Calculated properties

reaction HfH(cyclo[CCHCHCHCH])CpCl* → HfH(cyclo[CCHCHCHCH])(Cp)* + Cl* on Hf/N-terminated HfN(100); optB88-vdW//rev-vdW-DF2 (remark: this method puts whole depositions too far uphill); energy change of the surface reaction, each species adsorbed on its own 0.11 eV
reaction AlH2(hfac)* → AlH(hfac)* + H* on Al/Cu-terminated θ-CuAl2(101), hfac: hexafluoroacetylacetonate; r2SCAN+rVV10//rev-vdW-DF2 (remark: this method puts whole depositions too far uphill); energy change of the surface reaction, each species adsorbed on its own -0.38 eV
monoclinic HfO2(-111) with hydroxyl coverages of 2.3 OH/nm² (terminal) and 2.3 OH/nm² (bridging), reaction O-H* + WCl5 → O-WCl4* + HCl (first ligand exchange), surface supercell of 1.31 nm²; rev-vdW-DF2//r2SCAN+rVV10 (remark: not checked against measurements); reaction energy from separated reactants to separated products -1.95 eV; energy of the adsorbed products relative to the separated reactants, before desorption -2.55 eV; product desorption energy 0.60 eV
pristine Ni(100) surface, etch step ClF3(g) → Cl (on 4 Ni) + 3 F (each on 2 Ni) (ClF3 breaking its Cl-F bond), cell area 0.96 nm²; RPBE//r2SCAN+rVV10 (remark: not checked against measurements); reaction energy from the separated reactants to the product -8.41 eV
adsorbate-free (10-10) surface of wurtzite-type ZnO, reaction Ta(NMe2)5 → Ta(NMe2)4* + NMe2* (dissociative adsorption), surface supercell of 1.34 nm²; r2SCAN+rVV10 (remark: not checked against measurements; a structure isn't fully relaxed; charge probably enters the slab's conduction band, so it's sensitive to the k-mesh and method); best-site reaction energy, separated reactants to product (best of the sites found) -3.05 eV
the reaction BF3* → BF2* + F* on Rh(100); RPBE//rev-vdW-DF2 (remark: not checked against measurements); energy change of the surface reaction, each species adsorbed on its own 0.88 eV
reaction Al(CH3CH(CH2)CH3)F2* → Al(CH3CH(CH2)CH3)F* + F* on Al-terminated D023-ZrAl3(110); optB88-vdW//rev-vdW-DF2 (remark: this method puts whole depositions too far uphill); energy change of the surface reaction, each species adsorbed on its own 0.27 eV
Pd(111) bearing 1.0 terrace Br per nm², etch step *PdBr + *Br → PdBr2(g) (the Pd is an adatom, and takes Br from the terrace), cell area 1.05 nm²; r2SCAN+rVV10 (remark: not checked against measurements; another form of the site takes a further ligand with no barrier; r2SCAN+rVV10's magnetism here may be an artefact; the open-shell product is less sure); ΔE_rxn (to separated products) 4.31 eV
otherwise bare InAs(110), reaction PH2* + H* → PH* + H2(g) (elimination from an adsorbed fragment; the group's H leaves with the other site's H, and its P atom bonds to that site) at two bonded surface atoms (In-PH2 and As-H), surface supercell of 1.57 nm²; RPBE//r2SCAN+rVV10 (remark: not checked against measurements; the surface rearranged as it relaxed); reaction energy with products at infinite separation 0.57 eV; pre-desorption reaction energy (to adsorbed products) 0.63 eV; product desorption energy -0.06 eV
the reaction AlH3* → AlH2* + H* on Pt(111); optB88-vdW//rev-vdW-DF2 (remark: this method puts whole depositions too far uphill; a bond is so stretched that an adsorbate may be little more than its pieces); energy change of the surface reaction, each species adsorbed on its own -0.30 eV
*Mo(C6H6)2(NH3) → *Mo(C6H6)2 + *NH3 on β-Mo2N(001) (Mo/N-terminated); RPBE//rev-vdW-DF2 (remark: this method puts whole depositions too far uphill; an adsorbate's ring lies on the surface, and has nearly left its metal; an adsorbed state has a lower form, perhaps behind a barrier; the program warned about an electronic state); energy change of the surface reaction, each species adsorbed on its own 0.94 eV
amorphous Si2N2O with 1.7 NH2, 3.4 OH and 3.4 NH per nm², etch step (*N)(*O)2Si(NH2) + HF(g) → (*N)(*O)SiF(NH2) + *OH (HF breaking the Si-O back bond, with a neighbouring group of the surface as the proton's relay), at the Si that starts bonded to O at 1.63, O at 1.64, N at 1.71 and N at 1.72 Å, whose 1.63 Å bond breaks, 1.18 nm² cell; r2SCAN+rVV10 (remark: not checked against measurements; its edge-sharing tetrahedra may be unusually reactive; one patch of a glass that a learned potential made; one site of one small amorphous model; the surface is metastable, as it has a lower form); reaction energy from separated reactants to product -0.34 eV
the reaction CH3OH* → CH2OH* + H* on Mo(110) precovered with 1.1 PhMe per nm², 1.75 nm² cell; rev-vdW-DF2 (remark: not checked against measurements); energy change of the surface reaction, each species adsorbed on its own -0.42 eV
amorphous SiBCN with 8% H (modelled as Si28B24N54C8H10), reaction Si-N + CH3OH → Si-OCH3 + H-N of one molecule with one Si-N bond, at one 1.84 Å bond picked for a low transition state and for a low product, with the attacked Si bonded to 4 N, and the leaving N to 3 Si at angles of 108° and 129° to the bond; r2SCAN on r2SCAN+rVV10 geometries (remark: the same calculation in r2SCAN+rVV10 missed its lab check on reaction energies; the glass is a bond-switching model; this glass's gap and easiest reactions may be those of defects); energy of the product minus that of the free molecule plus the empty glass -1.87 eV
the reaction HI* → H* + I* on Ir(111) precovered with 1.9 (MeCp) per nm², 1.61 nm² cell; rev-vdW-DF2 (remark: not checked against measurements); energy change of the surface reaction, each species adsorbed on its own -1.74 eV
adsorbate-free AlN(10-10), etch step *AlCl + Cl2(g) → *AlCl-Cl + Cl (on 1 Al), where Cl is shared with Al (Cl2 splitting its Cl-Cl bond; once the site has reacted with 1 Cl2), in-plane cell area of 0.93 nm²; rev-vdW-DF2//r2SCAN+rVV10 (remark: not checked against measurements; the product is barely a minimum); reaction energy from separated reactants to product -2.68 eV